First-principles data

| crystal | space group | system | functional | remark | formation energy [eV] |
|---|---|---|---|---|---|
| ordered Hf0.2Ti0.8Se2 | P-3m1 | neutral vacancy on the Se sublattice (site 4 of 5), 45-atom host supercell, chemical potentials taken from the elemental phases | MACE-MPA-0 (machine-learned potential) | doubtful: it includes the strain energy of another functional's geometry | 1.77 |
| FePdSi4 | R-3m | neutral Fe vacancy, 24-atom cell, from the pure elements | WC | doubtful: it includes the strain energy of another functional's geometry | 1.74 |
| Mo3WS8 | Imm2 | neutral S vacancy (site 3 of 4), 24-atom cell, from the pure elements | optB88-vdW | doubtful: it includes the strain energy of another functional's geometry | 3.25 |
| LaAuGe | P63mc | neutral vacancy on the Ge sublattice, 24-atom host supercell, chemical potentials taken from the elemental phases | SevenNet-0 (machine-learned potential) | - | 1.49 |
| HfSSe | - | neutral Se antisite on the S site (site 1 of 3) in a sheet, 27-atom host supercell, chemical potentials taken from the elemental phases | DFT (PBE) | - | 0.40 |
| KCu3O2 | R-3m | neutral Cu vacancy, 24-atom cell, from the pure elements | PBE+D3 | doubtful: it includes the strain energy of another functional's geometry | -0.46 |
| Ge3N4 | I-43d | neutral Ge vacancy, 28-atom cell, N-rich | optB86b-vdW | doubtful: it includes the strain energy of another functional's geometry | 7.55 |
| AuIn2 | Fm-3m | neutral H interstitial defect, supercell size: 24 atoms, chemical potential limit: In-rich | MACE-MPA-0 (machine-learned potential) | - | 0.76 |
| YSc3O6 | R3 | neutral vacancy on the Y sublattice, 40-atom host supercell, chemical potentials taken from the elemental phases | DFT-LDA | doubtful: it includes the strain energy of another functional's geometry | 13.16 |
| MgZn2O3 | R3 | neutral vacancy on the O sublattice (site 4 of 4), 24-atom host supercell, chemical potentials taken from the elemental phases | r2SCAN meta-GGA | - | 4.27 |
| cubic perovskite barium zirconate | - | neutral Ba antisite on the Zr site, 40-atom host supercell, chemical potentials taken from the elemental phases | DFT (PBE) | - | 10.02 |
| ordered W0.75Mo0.25S2 | Pmm2 | neutral S antisite on the W site (site 2 of 3), 24-atom host supercell, chemical potentials taken from the elemental phases | DFT-LDA | doubtful: it includes the strain energy of another functional's geometry | 5.59 |